Simulation summary

A surface Zr atom (bonded to 6 O, and to Br of the adsorbate; 1.1 Å below the adsorbate-free surface's top heavy atom) beside intact adsorbed HBr on bare (-111) surface of monoclinic ZrO2 (surface concentration Γ = 0.75 nm⁻²) was studied in r2SCAN on r2SCAN+rVV10 geometries (remark: at best metastable, as a reacted form is lower), where its Bader charge on Zr in the ground state equals 2.62 e and its Bader atomic charge q(Zr) in the core-hole final state, hole charge counted equals 2.65 e.